PBEsol ΔSCF on HSE06 geometries run on Si(001)–Al2O3 interface, O atom (bonded to 1 Si at 1.67 Å and 1 Al at 1.85 Å with an angle of 134°; 3.7 Å from the defect's centre; 0.2 Å into the amorphous Al2O3 from the interface) at interstitial H (charge -1; 0.9 Å into the Si from the interface) in a stack (remark: atoms' shifts narrowly missed their lab check; one small model of the interface) finished: O 1s BE shift vs. the same atom without the defect = -1.52 eV, ΔEB^initial(O 1s) vs. the same atom without the defect = -1.41 eV, screening part of the defect-induced O 1s core-level shift (same atom, with vs. without the defect) = -0.11 eV
r2SCAN ΔSCF run on amorphous gallium-zinc oxide (2:1 Ga:Zn), O atom (neighbours Ga at 1.86 Å (which has 5 O), Ga at 1.87 Å (4 O), Zn at 1.94 Å (3 O); 2.48 Å from the defect) at an O vacancy with one H 2.8 Å away (charge -1; as H on metal; the missing O was bonded to 2 Ga and 1 Zn; the metals nearest to the vacant site are Ga at 1.5 Å, Ga at 1.5 Å, Zn at 2.6 Å, Ga at 3.5 Å and Zn at 3.5 Å) (remark: not checked against measurements; a learned potential made the glass; metals trap two of the electrons; without the cell's charged background, about 0.2 eV higher per unit of positive charge) finished: XPS chemical shift ΔEb of the O 1s level relative to its mean in the defect-free film = -0.78 eV
HSE06 ΔSCF on r2SCAN+rVV10 geometries run on silylated SiO2 (α-cristobalite, (101) face) with 2.4 –OSi(CH₃)₃ and 2.4 residual OH per nm², O atom (in O2S; bonded to S, and to Si of the surface) of reacted SO2 (turned into CH3O2S (with CH3 from the slab, on Si)), coverage 0.61 per nm² (remark: not checked against measurements; one of several forms of this termination; other products may be lower) finished: O 1s binding energy minus that of O bonded to S in gaseous SO2 = -2.87 eV
r2SCAN ΔSCF run on hafnon (hafnium orthosilicate), H_i–B_Si pair, charge 0, atom: O with 1 H at 0.97 Å, 2 Hf at 2.10 to 2.21 Å and 1 B at 2.26 Å, 1.0 Å from the defect (remark: such values missed their lab check) finished: O 1s core-electron binding energy shift (ΔCEBE) relative to the pristine lattice = 0.37 eV, initial-state contribution to the O 1s core-level shift relative to the perfect crystal = 0.17 eV, screening contribution to the O 1s binding-energy shift with respect to the pristine crystal = 0.20 eV